First-principles data

formula, symmetry, theory, cell volume per atom [Å3/atom]
NbW2S4Te2, Cm, rVV10, 21.6
Nb₂PtS₆, C2/m, r²SCAN+D3(BJ), 19.2
PdTi₄S₈, I4̄m2, MACE-MPA-0 (machine-learned potential), 19.7
La₂PAs, P4/mmm, PBEsol, 27.6
Ni₂PtFe₄Mn, Cm, PBEsol, 11.9
In₂Fe₆B, P6̄2m, PBEsol, 12.9
Zn₅AgSc₄, P4/mmm, MACE-MPA-0 (machine-learned potential), 18.1
Zn₅S₂SeTe₂, Cm, HSE06, 23.9